Computed values

formula, space group, system, functional, remark, result
ZrTiSi, -, "(001) film, about 7 Å thick (on the ordered crystal's own axes), with Hf for the outermost Zr", r²SCAN, -, WF 3.26 eV
Hf2GeSb, P63/mmc, "neutral Sb-on-Ge antisite, 32-atom cell", r²SCAN+SOC, -, density of states within about 0.4 eV of the Fermi energy 0.426 states/eV per atom
Zr2PtNi2, P4/mbm, "Au substituting for Pt, 1 in 6", r²SCAN+rVV10+SOC, -, ΔE_sub 0.63 eV
Hf5Ge3, P63/mcm, "La substituting for Hf (8-fold site), 1 in 20", DFT-LDA, -, density of states within about 0.4 eV of the Fermi energy 0.553 states/eV per atom
YCo2Zn, R3m, -, HISS, -, calculated E_gap 0.00 eV
MgSc5Pt4, "P4/mmm, #123", "neutral Mg-on-Sc antisite (site 1 of 3), 40-atom cell, μ_i = μ_i(pure element)", PET-OMat-S (machine-learned potential), -, formation energy E_f 0.60 eV
CaY2Cu, "P4/mmm, #123", "Au-on-Cu substitution, 1/8 substitution", r²SCAN+SOC, -, density of states within about 0.4 eV of the Fermi energy 1.020 states/eV per atom
La3GaAl4O12, "Cm, #8", -, MACE-MPA-0+D3(BJ) (machine-learned potential), doubtful: the cell and its end members may not have kept one structure, ΔE_mix vs. P21/m LaAlO3 and P21/m GaAlO3 34.37 meV/atom
CoPt2Cu, -, "thin film exposing the (110) face, ~8 Å thick, outermost Co replaced by Ir", r²SCAN, -, WF 5.32 eV
In2MnNiO6, P21/c, -, r²SCAN+rVV10, -, calculated E_gap 1.59 eV
HfTiTe4, "Imma, #74", "Sc-on-Hf substitution, 1/4 substitution", r²SCAN, -, lattice constant a 7.910 angstrom; b lattice parameter 8.122 angstrom; lattice constant c 11.35 angstrom; average nearest-neighbor distance at the 6-coordinate dopant site 2.907 angstrom; atomic volume change ΔΩ/Ω_0 0.205 %
MgNb3O8, "Cm, #8", -, optB86b-vdW, doubtful: it includes the strain energy of another functional's geometry, heat of formation -2.89 eV atom⁻¹
dilithium oxide (Li2O), "P4_2/mnm, #136", "(0 0 1) surface plane, d_slab = 10.7 Å", optB88-vdW, -, specific surface energy 1.38 J/m²
Ta2SnO6, "C2/m, #12", "(0 1 0) surface plane, d_slab = 7.7 Å", HSE, -, EA 2.55 eV
In6N2P3As, "P3m1, #156", "S-on-N substitution (site 2 of 2), 1/8 substitution", HSE, doubtful, total spin moment per cell 0.000 μ_B; highest spin moment of any atom 0.000 μ_B
Ti3Cu2O, "P4_132, #213", "neutral Ti monovacancy, 24-atom cell, μ_i = μ_i(pure element)", r²SCAN, -, formation energy E_f 1.64 eV